At the r2SCAN+U level, Ba2CaCr2O6 (I4/mmm) shows an energy above the hull (EAH) of 39 meV atom⁻¹ and a D_calc of 5.50 g/cm³.
At the r2SCAN level, NiRh4Pt7 (P-3m1) shows a volume per atom of 15 Å^3/atom.
At the r2SCAN level, ScRuZn (Imma) shows a total magnetic moment per atom of 0.1 μB per atom.
At the r2SCAN level, Fe3CuSb12 (R-3) shows a mean net atomic charge of Fe from Bader analysis of -0.05 e, a mean net atomic charge of Cu from Bader analysis of -0.15 e and a mean net atomic charge of Sb from Bader analysis of 0.03 e.
According to r2SCAN, Y3Sc4Pt4 (Immm) has a N(E_F) with SOC of 0.99 per eV per atom and an atomisation energy per atom including spin-orbit effects of 5.47 eV/atom.
At the r2SCAN level, La2Fe2Co15 (R-3m) shows a La 5d orbital occupancy per atom of 2.6, a centre of gravity of the occupied La 5d states with respect to the Fermi energy of -2.81 eV, a La 4f orbital occupancy per atom of 0.2, a centre of gravity of the occupied La 4f states with respect to the Fermi energy of -1.96 eV, a Fe 3d orbital occupancy per atom of 6.7 and a centre of gravity of the occupied Fe 3d states with respect to the Fermi energy of -3.08 eV.
According to r2SCAN, Y2Zr3Si4 (P2_1/c) has a 46 component of the elastic stiffness tensor in Voigt notation of -5.9 GPa.
According to r2SCAN, zinc metagermanate (Amm2) has an O 2p orbital occupancy per atom of 5.1 and an occupied O 2p band centre relative to the VBM of -3.44 eV.
According to r2SCAN, KNa11 (P6/mmm) has a mean net atomic charge of K from Bader analysis of 0.55 e and a mean net atomic charge of Na from Bader analysis of -0.05 e.
At the r2SCAN+rVV10 level, C6H7O3F (P1) shows a C 2p orbital occupancy per atom of 2.6, an occupied C 2p band centre relative to the VBM of -5.43 eV, a H 1s orbital occupancy per atom of 0.7, an occupied H 1s band centre relative to the VBM of -5.77 eV, an O 2p orbital occupancy per atom of 4.5 and an occupied O 2p band centre relative to the VBM of -3.58 eV.
At the r2SCAN shifted to the HSE06 gap + spin-orbit coupling level, Ca4PbPo5 (I4/mmm) shows a long-wavelength index of refraction of 4.01, a high-frequency relative permittivity of 16.1, an index of refraction n for 589 nm light of 2.69, a birefringence Δn at long wavelengths of 1.381, a birefringence at 589 nm of 1.490 and a direct optical absorption onset E_onset at 1 μm⁻¹ of 0.44 eV.
According to r2SCAN, ZrTiMn (Imma) has a magnetic polarization J of 0.21 T and a P(E_F) of -36 %.
At the r2SCAN level, Y5CuAg4 (P4/mmm) shows a computed band-gap energy of 0.0 eV.
According to r2SCAN, La3Rh4In4 (Immm) (remark: elastically unstable) has a 44 component of the elastic stiffness tensor in Voigt notation of -1.0 GPa, a 55 component of the elastic stiffness tensor in Voigt notation of 3.5 GPa and a 66 component of the elastic stiffness tensor in Voigt notation of 53.5 GPa.
At the r2SCAN level, Zr6GaSn2 (P-62m) shows a spectral extent of optical hyperbolicity of 0.00 eV and an absorptive part ε_2 of the interband dielectric function averaged from 800 to 2500 nm of 27.
According to r2SCAN, Sc3ZnAl (Cmcm) has an unsigned quadrupole coupling constant (QCC) of Al of 0.349 MHz and a highest Al NQR frequency of 0.098 MHz.
According to r2SCAN+rVV10, La6BiAs2S3 (C2/m) has a ρ × λ (worst axis) of 30.9 ×10⁻¹⁶ Ω m².
According to r2SCAN+rVV10, KLi2NpI6 (R3) has a volume per atom of 38 Å^3/atom.
According to r2SCAN, LaMg2PtGa (I4mm) has a spectral extent of optical hyperbolicity of 0.00 eV and an absorptive part ε_2 of the interband dielectric function averaged from 800 to 2500 nm of 33.
At the r2SCAN level, EuNi2Ga3 (Cmcm) shows a ρ × λ (worst axis) of 23.5 ×10⁻¹⁶ Ω m².
According to r2SCAN, Ba2AuZn6Al (C2/m) has a density of states at the Fermi level of 0.41 per eV per atom.
According to r2SCAN, ZrCo2Ga3 (P6/mmm) has a 400–700 nm absorption cross section per volume of a sphere in water in the small-particle limit of 14 μm²/μm³ and a 700–1350 nm absorption cross section per volume of a sphere in water in the small-particle limit of 4.9 μm²/μm³.
According to r2SCAN, Li2MgIr (P-43m) has an Ir 5d orbital occupancy per atom of 8.8 and a centre of gravity of the occupied Ir 5d states with respect to the Fermi energy of -1.53 eV.
At the r2SCAN level, Sc4Ag3Al (P4/mmm) (remark: metallic, and in good metals electrons carry most of the heat) shows a Pugh's ratio B/G of 2.39, a compressional wave velocity of 4.94 km/s, a transverse elastic wave velocity v_t of 2.56 km/s, a mean acoustic wave velocity of 2.87 km/s, a Debye temperature (Θ_D) of 315 K and a lower limit of lattice thermal conductivity of 0.76 W/mK.
According to r2SCAN, Ti2WZn (P4/mmm) has a 400–700 nm absorption cross section per volume of a sphere in water in the small-particle limit of 11 μm²/μm³ and a 700–1350 nm absorption cross section per volume of a sphere in water in the small-particle limit of 4.6 μm²/μm³.
At the r2SCAN level, Sc3NiRh2Ga3 (P-62m) shows a mean net atomic charge of Sc from Bader analysis of 1.57 e, a mean net atomic charge of Ni from Bader analysis of -0.92 e, a mean net atomic charge of Rh from Bader analysis of -1.60 e and a mean net atomic charge of Ga from Bader analysis of -0.20 e.
According to r2SCAN, Cu2HfGe (Cmcm) has a N(E_F) with SOC of 0.32 per eV per atom.
According to r2SCAN+rVV10 shifted to the HSE06 gap, Rb2NbOCl5 (I4mm) has a long-wavelength index of refraction of 1.82, a high-frequency relative permittivity of 3.30, an index of refraction n for 589 nm light of 1.87, a birefringence Δn at long wavelengths of 0.037, a birefringence at 589 nm of 0.061 and a V_d of 21.
At the r2SCAN level, BaZn2Sn2 (P4/nmm) shows a mean net atomic charge of Ba from Bader analysis of 1.25 e, a mean net atomic charge of Zn from Bader analysis of -0.09 e and a mean net atomic charge of Sn from Bader analysis of -0.54 e.
At the r2SCAN+rVV10 level, Y2Ag2USe6 (P-1) shows an electron effective mass at 13° from the normal to the ac plane of 1.9 m0, an electron effective mass at 21° from the c axis of 2.4 m0 and an effective mass of conduction electrons along a direction inclined 20° to the reciprocal lattice vector a* of 9.1 m0.
At the r2SCAN level, Y3Ni2Rh7 (R-3m) shows a volume per atom of 16 Å^3/atom.
At the HSE06 level, Sc4SiSe3 (P2/c) shows a computed band-gap energy of 0.0 eV.